Simulation summary

Q: What does Stillinger-Weber (force field) give for Zn3SeTe2 in P3m1?
A: The cell volume per atom is 26.5 Å³/atom.